DFT results

[rev-vdW-DF2] Ru(C2H5)Cp(CO)2 adsorbed on Ru(0001) precovered with 7.5 NH per nm², 1.59 nm² cell (remark: the layer has a lower arrangement that the search missed): ΔWF on adsorption = 0.08 eV
[rev-vdW-DF2] SiHI3 adsorbed on Si/Ti-terminated C54-TiSi2(131) (axes a < b < c) (remark: some starts fell apart, so it may be short-lived): adsorbate-induced work function change, one adsorbate per 1.11 nm² = 0.40 eV
[r2SCAN+rVV10] SiF4 on an otherwise clean Ti(0001) surface, coverage 0.84 per nm², intact (remark: the slab's magnetism is unchecked; the slab's magnetism is probably much exaggerated; at best metastable, as a reacted form is lower in r2SCAN+rVV10): adsorbate-induced work-function shift, Δφ = 0.73 eV, absolute value of the Hirshfeld magnetic moment on the adsorbate = 0.24 μ_B
[rev-vdW-DF2] C(ads) on HfSi(210) (Si termination, cell axes b < c < a) (remark: the surface itself rearranges): adsorbate-induced work function change, one adsorbate per 1.07 nm² = -0.05 eV
[rev-vdW-DF2] Ti(C6H6) on Si/Ti-terminated Ti5Si3(0001) (remark: the program warned about an electronic state): adsorbate-induced work function change, one adsorbate per 1.44 nm² = -0.54 eV, harmonic ν_max of the adsorbate = 3090 cm-1